Simulation summary

formula	system	functional	remark	result
H/Si(111)	reaction SnCl4(g) + H* → SnCl3* + HCl(g) (exchange with a surface group; the two bonds swap partners) at a surface Si atom, 1.15 nm² cell	HSE06-D3(BJ)//r²SCAN+rVV10	its k-points omit Γ, so the gap may be too wide; other bonds change too	calculated thin-slab band gap with surface states for the product surface after any gaseous product has desorbed 1.68 eV; E_HOMO (slab, vs. vacuum, after reaction, any gas product removed) -6.21 eV; lowest unoccupied eigenvalue of the final-state slab (E_vac = 0, any gas-phase product removed) -4.53 eV
(101) surface of α-cristobalite SiO₂ with 4.9 chlorine atoms per square nanometer	etch step (*O)3SiCl + HF(g) + NH3(g) → (*O)3SiF + HCl(g) + NH3(g) (HF replacing Cl, with NH3 as the proton's relay), 1.63 nm² cell	HSE06-D3(BJ)//r²SCAN+rVV10	-	calculated band gap of the thin slab before the reaction step, including surface states 7.76 eV; highest occupied level of the slab relative to the vacuum level before reaction -9.28 eV; slab conduction band minimum (CBM) including surface states, relative to vacuum, before reaction -1.51 eV; calculated electronic band gap of the thin slab model at the end of the step, including surface states, with any evolved gas removed 7.75 eV; vacuum-aligned highest occupied level of the product slab, free of gaseous products -9.32 eV; lowest unoccupied eigenvalue of the reacted slab, referenced to the vacuum level, with no gas-phase products present -1.57 eV